{"formula": "B2H6 adsorbed at the bare (100) facet of MgO", "case": "non-dissociative adsorption, θ = 0.71 nm⁻²", "xc": "HSE06-D3//r²SCAN+rVV10", "remark": "not checked against measurements; at best metastable, as a reacted form is lower in r2SCAN+rVV10", "energy of adsorption, negative when adsorption is favorable [eV]": -0.45}
{"formula": "atomic N adsorbed on bare GaAs(110)", "case": "coverage 0.74 per nm²", "xc": "ωB97M-V//r²SCAN+rVV10", "remark": "the same calculation in r2SCAN+rVV10 missed its lab check; a bond of the surface opens", "energy of adsorption, negative when adsorption is favorable [eV]": -3.18, "Ead referenced to 0.5 N2 [eV]": 1.82}
{"formula": "GaMe3 adsorbed on bare wurtzite ZnO(10-10)", "case": "non-dissociative adsorption, θ = 0.75 nm⁻²", "xc": "RPBE-D3//r²SCAN+rVV10", "remark": "not checked against measurements; partly dissociated, with a bond stretched by over 18%", "energy of adsorption, negative when adsorption is favorable [eV]": -1.64}
{"formula": "C2H4 on the mixed cobalt/silicon-terminated CoSi (100) surface", "xc": "optB88-vdW//rev-vdW-DF2", "remark": "the same calculation in rev-vdW-DF2 missed its lab check", "Ead (negative = bound) [eV]": -1.27, "formation energy (reference species: CH4(g), H2(g)) [eV]": 1.05}
{"formula": "AlCl3 on clean W(110)", "case": "non-dissociative adsorption, θ = 0.88 nm⁻²", "xc": "rev-vdW-DF2", "remark": "the same calculation in r2SCAN+rVV10 missed its lab check; counts from the monomer, though the vapour can be largely dimers; at best metastable, as a reacted form is lower in r2SCAN+rVV10", "energy of adsorption, negative when adsorption is favorable [eV]": -2.45}
{"formula": "acetone adsorbed on bare Mo(110)", "case": "non-dissociative adsorption, θ = 0.89 nm⁻²", "xc": "rev-vdW-DF2", "remark": "the same calculation in r2SCAN+rVV10 missed its lab check", "energy of adsorption, negative when adsorption is favorable [eV]": -1.92}
{"formula": "AuMe3(PMe3) adsorbed on hydroxylated α-Al2O3(0001), with 15.3 bridging OH per nm²", "case": "non-dissociative adsorption, θ = 0.73 nm⁻²", "xc": "rev-vdW-DF2//r²SCAN+rVV10", "remark": "not checked against measurements", "energy of adsorption, negative when adsorption is favorable [eV]": -0.95}
{"formula": "SiI3OC(CH3)(CHC(CH3)(O))(ad) on the (011) face of PtSi ending in a layer of Si (b axis shortest, c axis longest)", "xc": "r²SCAN+rVV10//rev-vdW-DF2", "remark": "the same calculation in rev-vdW-DF2 missed its lab check; a lower, chelated state may have been missed", "Ead (negative = bound) [eV]": -3.20, "ΔE_form against gas-phase CH4, H2O, SiH4, HI and H2 [eV]": 0.30}
{"formula": "SiMe2(NMe2)2 adsorbed on fluorinated β-Ga2O3(010), with 2.9 terminal F and 8.7 bridging F per nm²", "case": "coverage 0.73 per nm², intact", "xc": "rev-vdW-DF2//r²SCAN+rVV10", "remark": "not checked against measurements; the surface is metastable, as it has a lower form", "energy of adsorption, negative when adsorption is favorable [eV]": -2.06}
{"formula": "trimethyl(pyrrolidino)silane adsorbed on bare Co(0001)", "case": "non-dissociative adsorption, θ = 0.68 nm⁻²", "xc": "r²SCAN+rVV10", "remark": "this method missed its lab check; at best metastable, as a reacted form is lower in r2SCAN+rVV10", "energy of adsorption, negative when adsorption is favorable [eV]": -1.18}
{"formula": "hexafluoroacetylacetone (enol) adsorbed on hydroxylated monoclinic ZrO2(-111), with 4.5 bridging OH per nm²", "case": "coverage 0.75 per nm², intact", "xc": "r²SCAN+rVV10", "remark": "not checked against measurements; at best metastable, as a reacted form is lower in r2SCAN+rVV10; a bond of the surface opens", "energy of adsorption, negative when adsorption is favorable [eV]": -1.64}
{"formula": "SiCl4 adsorbed on Ru(0001)", "xc": "optB88-vdW//rev-vdW-DF2", "remark": "the same calculation in rev-vdW-DF2 missed its lab check", "Ead (negative = bound) [eV]": -0.63, "formation energy referenced to gas-phase HCl, SiH4 and H2 [eV]": -3.89}
{"formula": "HBr adsorbate on a clean CoSi2(111) substrate ending in a Si/Co/Si trilayer", "case": "non-dissociative adsorption, θ = 0.91 nm⁻²", "xc": "r²SCAN+rVV10", "remark": "not checked against measurements; at best metastable, as a reacted form is lower in r2SCAN+rVV10", "energy of adsorption, negative when adsorption is favorable [eV]": -0.23}
{"formula": "HF adsorbed on bare Ge(100), with buckled dimers (p(2×2))", "case": "coverage 0.78 per nm², intact", "xc": "RPA+rSE@PBEsol//r²SCAN+rVV10", "remark": "not checked against measurements; probably bound too strongly, as single excitations are large", "energy of adsorption, negative when adsorption is favorable [eV]": -0.28}
{"formula": "Si(OEt)4 adsorbed on bare monoclinic HfO2(-111)", "case": "non-dissociative adsorption, θ = 0.76 nm⁻²", "xc": "HSE06-D3//r²SCAN+rVV10", "remark": "not checked against measurements", "energy of adsorption, negative when adsorption is favorable [eV]": -3.50}
{"formula": "AlMe2Cl adsorbed on α-cristobalite SiO2(101) with 4.9 single silanols per nm²", "case": "non-dissociative adsorption, θ = 0.61 nm⁻²", "xc": "r²SCAN+rVV10", "remark": "this method missed its lab check; counts from the monomer, though the vapour can be largely dimers", "energy of adsorption, negative when adsorption is favorable [eV]": -1.45}
{"formula": "SiI3OH* on tetragonal MoSi2(110) (Mo/Si termination)", "xc": "rev-vdW-DF2", "remark": "this method missed its lab check", "Ead (negative = bound) [eV]": -3.02, "formation energy w.r.t. H2O(g) + SiH4(g) + HI(g) + H2(g) [eV]": -5.83}
{"formula": "(3-aminopropyl)triethoxysilane adsorbed on Si(100)-(2×1), with one OH and one H on each dimer, and every OH on the same side of the row", "case": "non-dissociative adsorption, θ = 0.42 nm⁻²", "xc": "RPBE-D3//r²SCAN+rVV10", "remark": "not checked against measurements", "energy of adsorption, negative when adsorption is favorable [eV]": -1.28}
{"formula": "BF3 adsorption on clean Ia-3 Y2O3(111)", "case": "non-dissociative adsorption, θ = 0.52 nm⁻²", "xc": "ωB97M-V//r²SCAN+rVV10", "remark": "not checked against measurements", "energy of adsorption, negative when adsorption is favorable [eV]": -2.97}
{"formula": "AlI adsorbate on the aluminum-terminated (001) face of θ-CuAl2", "xc": "RPBE//rev-vdW-DF2", "remark": "the same calculation in rev-vdW-DF2 missed its lab check", "Ead (negative = bound) [eV]": -1.51, "formation energy relative to Al(s), HI(g) and H2(g) [eV]": -1.11}
{"formula": "NMe3 adsorbed on β-Si3N4(0001) with 6.0 F and 6.0 NH per nm²", "case": "non-dissociative adsorption, θ = 0.67 nm⁻²", "xc": "rev-vdW-DF2//r²SCAN+rVV10", "remark": "not checked against measurements", "energy of adsorption, negative when adsorption is favorable [eV]": -0.46}
{"formula": "phenol adsorbed on bare Rh(111)", "case": "coverage 1.01 per nm², intact", "xc": "vdW-DF2", "remark": "the same calculation in r2SCAN+rVV10 missed its lab check", "energy of adsorption, negative when adsorption is favorable [eV]": -0.74}
{"formula": "Cu(iPr-amd) adsorbed on Cu(111)", "case": "iPr-amd: N,N'-diisopropylacetamidinate", "xc": "r²SCAN+rVV10//rev-vdW-DF2", "remark": "the same calculation in rev-vdW-DF2 missed its lab check", "Ead (negative = bound) [eV]": -3.56, "E_form using solid Cu and CH4, NH3 and H2 gases as references [eV]": 7.33}
{"formula": "atomic F adsorbed on Al-terminated RuAl(100)", "xc": "optB88-vdW//rev-vdW-DF2", "remark": "the same calculation in rev-vdW-DF2 missed its lab check", "Ead (negative = bound) [eV]": -5.96, "formation energy (reference species: HF(g), H2(g)) [eV]": -2.17}
{"formula": "atomic F adsorbate/IrAl(110) (mixed Al/Ir termination)", "xc": "r²SCAN+rVV10//rev-vdW-DF2", "remark": "the same calculation in rev-vdW-DF2 missed its lab check", "Ead (negative = bound) [eV]": -4.27, "formation energy (reference species: HF(g), H2(g)) [eV]": -0.60}
{"formula": "Mo(C6H6)2 adsorbate on a hydroxylated TiO2(001) anatase surface with a terminal OH coverage of 4.7 per nm²", "case": "non-dissociative adsorption, θ = 0.78 nm⁻²", "xc": "rev-vdW-DF2//r²SCAN+rVV10", "remark": "not checked against measurements; its spin isn't that in which it was relaxed; the gap nearly closes, so it's sensitive to the cell and method; the real surface's reconstruction is left out", "energy of adsorption, negative when adsorption is favorable [eV]": -1.12}
{"formula": "trimethylindium molecule adsorbed on the bare (110) surface of InP", "case": "non-dissociative adsorption, θ = 0.68 nm⁻²", "xc": "r²SCAN+rVV10", "remark": "this method missed its lab check; partly dissociated, with a bond stretched by over 18%; at best metastable, as a reacted form is lower in r2SCAN+rVV10", "energy of adsorption, negative when adsorption is favorable [eV]": -1.51}
{"formula": "H2O2 on clean Ir(111)", "case": "non-dissociative adsorption, θ = 0.98 nm⁻²", "xc": "rev-vdW-DF2", "remark": "the same calculation in r2SCAN+rVV10 missed its lab check; at best metastable, as a reacted form is lower in r2SCAN+rVV10", "energy of adsorption, negative when adsorption is favorable [eV]": -0.63}
{"formula": "adsorbed methanol (MeOH) on the bare (100) facet of TiN", "case": "non-dissociative adsorption, θ = 0.86 nm⁻²", "xc": "r²SCAN+rVV10", "remark": "this method missed its lab check; the program warned about an electronic state", "energy of adsorption, negative when adsorption is favorable [eV]": -0.84}
{"formula": "Al(CH3)3 adsorbed on Al-terminated Al3Ti(110)", "xc": "r²SCAN+rVV10//rev-vdW-DF2", "remark": "the same calculation in rev-vdW-DF2 missed its lab check; some starts fell apart, so it may be short-lived", "Ead (negative = bound) [eV]": -1.12, "formation energy relative to Al(s), CH4(g) and H2(g) [eV]": 1.05}
{"formula": "CO adsorbed on (110)-oriented, Al/Ni-terminated NiAl after prior adsorption of 5.3 Al(CH3) per nm²", "case": "slab cell with a surface area of 0.94 nm²", "xc": "r²SCAN+rVV10//rev-vdW-DF2", "remark": "the same calculation in rev-vdW-DF2 missed its lab check on clean surfaces", "Ead (negative = bound) [eV]": -1.46, "adsorption energy difference from the bare surface (positive if weaker) [eV]": 0.01}
{"formula": "octafluorocyclobutane adsorbed on amorphous InGaZnO4 with 6.9 OH per nm²", "case": "non-dissociative adsorption, θ = 0.86 nm⁻²", "xc": "ωB97M-V//r²SCAN+rVV10", "remark": "not checked against measurements; one small patch, and a learned potential made the glass; the surface is metastable, as it has a lower form", "energy of adsorption, negative when adsorption is favorable [eV]": -0.56}